Calculated properties

crystal & space group & system & theory & remark & formation enthalpy [eV] \\
\hline
Ba$_{3}$CaGa$_{3}$ intermetallic & P6$_{3}$/mmc & neutral Ca vacancy defect, 42-atom host supercell, chemical potentials taken from the elemental phases & HSE06 & doubtful: it includes the strain energy of another functional's geometry & 0.3 \\
Ta$_{5}$Cr intermetallic & Cmmm & neutral Cr vacancy defect, supercell of 24 atoms, under tantalum-rich conditions & r²SCAN+rVV10 & - & 3.0 \\
La$_{2}$Rh$_{3}$Au intermetallic & R$\bar{3}$m & neutral Au vacancy defect, 24-atom host supercell, chemical potentials taken from the elemental phases & OFR2 & doubtful: it includes the strain energy of another functional's geometry & 2.5 \\
WAlC$_{2}$ (tungsten aluminum carbide) & P3m1 & neutral Al-on-C antisite defect (next to 1 Al and 3 W), 36-atom host supercell, chemical potentials taken from the elemental phases & PBEsol & - & 2.3 \\
HfZr$_{3}$WC$_{5}$ (hafnium zirconium tungsten carbide) & R3m & neutral Zr vacancy defect (site 1 of 3), 30-atom host supercell, chemical potentials taken from the elemental phases & PBEsol & - & 9.4 \\
Sr$_{2}$Mg$_{6}$Sn$_{3}$ intermetallic & P31m & neutral Sn-on-Mg antisite defect (10-fold site), 33-atom host supercell, chemical potentials taken from the elemental phases & HSE06 & doubtful: it includes the strain energy of another functional's geometry & -0.4 \\
Cs$_{4}$HgP$_{2}$ (cesium mercury phosphide) & R$\bar{3}$m & neutral Hg-on-P antisite defect, 28-atom host supercell, chemical potentials taken from the elemental phases & r2SCAN & - & 1.7 \\
Sc4GaTe2Se & P2/m & neutral Te vacancy (site 1 of 2), 32-atom cell, from the pure elements & SevenNet-0 (machine-learned potential) & - & 3.2 \\